Simulation summary

α-nickel(II) sulfide
functional: PBE
mean density of states in a window of roughly ±0.2 eV centred on E_F: 0.665 states/eV per atom
average electron speed at the Fermi level: 3.321 10⁵ m/s

YIr2Si2 (I4/mmm)
functional: r²SCAN
mean density of states in a window of roughly ±0.2 eV centred on E_F: 0.308 states/eV per atom

palladium nickel germanide (PdNiGe) (P4/nmm, no. 129), (100) surface plane, film thickness 9.1 Å
functional: PBE
mean density of states in a window of roughly ±0.2 eV centred on E_F: 0.379 states/eV per atom

Ni-Sn compound Ni3Sn (P63/mmc, no. 194), (0001) surface plane, film thickness 4.2 Å
functional: PBE
mean density of states in a window of roughly ±0.2 eV centred on E_F: 1.392 states/eV per atom

Ti2CN (P4/mmm, no. 123)
functional: LDA
mean density of states in a window of roughly ±0.2 eV centred on E_F: 0.318 states/eV per atom
average electron speed at the Fermi level: 5.922 10⁵ m/s

Rh2Al9 (P21/c), (001) surface, 8.6 Å film
functional: PBEsol
mean density of states in a window of roughly ±0.2 eV centred on E_F: 0.392 states/eV per atom

cobalt nickel silicide (Co3NiSi2) (P21/m, no. 11), (010) surface plane, film thickness 3.7 Å
functional: LDA
mean density of states in a window of roughly ±0.2 eV centred on E_F: 1.527 states/eV per atom

full-Heusler FeCo2Ge, (110) surface plane, film thickness 8.0 Å
functional: PBE
mean density of states in a window of roughly ±0.2 eV centred on E_F: 0.565 states/eV per atom
spin polarisation near the Fermi level: -14.54 %
maximum spin magnetic moment on a single atom: 2.881 μ_B